Calculated properties

| Compound | Space group | System | Functional | Result |
|---|---|---|---|---|
| tetragonal U4Ir4TlIn | P4/m | +2.25% biaxial strain in the (001) plane, other dimensions held | PBEsol | average nearest-neighbor distance 2.852 Å; shortest center-to-vertex distance in the In coordination polyhedron 3.013 Å; d_max from In to its first coordination shell 3.432 Å |
| B11 TiAu | P4/nmm | +1.6% uniaxial strain along [001], other dimensions held | r²SCAN | calculated band gap 0.00 eV |